First-principles data

Crystal	Symmetry	System	Theory	Result
La4SnSbTe2	P2/m	on the lattice of La4SnAsTe2	r²SCAN+SOC	density of states within about 0.2 eV of the Fermi level 0.317 states/eV per atom
MoSeTe	P3m1	-	rVV10	volume 23.8 Å³/atom